First-principles data

a-InGaZnO (In:Ga:Zn = 1:3:6), Ga atom (neighbours O at 1.79, 1.90, 1.91 and 1.94 Å; nearest metal Ga at 2.81 Å; 2.4 Å from the defect) at an O vacancy (charge +2; the missing O was bonded to 1 Ga and 2 Zn; nearest metals Zn at 1.8 Å, Ga at 2.4 Å, Zn at 2.5 Å, Zn at 2.7 Å and Ga at 2.8 Å) by LAK on r2SCAN geometries (remark: such values missed their lab check; a learned potential made the glass; includes a lasting rearrangement of the glass; the sign means little, as η is near 1) => quadrupole interaction constant C_Q of the ⁷¹Ga nucleus 29.2 MHz, quadrupole asymmetry parameter η 0.98